Calculated properties

With LDA (VWN), we obtain for Heusler MnPd2In a D(E) averaged from about 0.2 eV below to about 0.2 eV above EF of 0.500 states/eV per atom, an average band velocity magnitude at EF of 6.685 10⁵ m/s, a spin polarisation in the vicinity of the Fermi level of -23.92 % and a largest single-site spin moment (m_max) of 3.870 μ_B. Experiment gives MnPd2In (Fm-3m) an ordered moment of 4.3 μB (cubic, for Mn, 4.2 K).
Calculations on Zr3Te2 in I4/mmm, #139 with HSE06+D3(BJ) (remark: without LO-TO splitting) yield an ω_max(Γ) of 235 1/cm.
With HSE06+D3, we obtain for digallium tetrabromide in C2/m, #12 a lowest Γ-point phonon frequency excluding acoustic modes (imaginary reported as negative) of 27.09 1/cm.
Calculations on Hg4S2SeTe in R3m, #160 with LDA+U yield an average volume per atom of 27.7 Å^3/atom.